{"compound": "O/Mo(110) system after a total O2 exposure of 1 L at T = 450 K", "method": "r2SCAN (VASP)", "ΔE_ads for the last O atoms to adsorb [eV]": -4.44, "mean Ead of atomic oxygen [eV]": -4.32}